{"compound": "NiAl (CsCl prototype), Σ5 (310)[001] symmetric tilt GB, Mn on Al site", "system": "most open Al substitutional site, solute coverage 1/0.78 nm⁻²", "method": "r²SCAN", "remark": "not checked against measurements", "segregation energy from a substitutional site in bulk NiAl (negative if bound) [eV]": -0.14}